r2SCAN+rVV10 run on AlN(10-10) surface without adsorbates, reaction Ga(CH3)3(g) → Ga(CH3)2* + CH3* (dissociative adsorption; Ga(CH3)2 goes to the N atom and CH3 to the Al atom) at two top atoms that face each other across a trough (bare Al and bare N), surface supercell of 1.23 nm² finished: Ga-N internuclear distance across the new bond in the optimized product structure = 1.96 angstrom, C-Al internuclear distance across the new bond in the optimized product structure = 1.98 angstrom